Within SG4, Lu replacing Hf in ordered Hf₀.₅Ti₀.₅Te₂ [No. 10] (1 out of 4) is found to have a density of states within about 0.4 eV of the Fermi level of 0.392 states/eV per atom.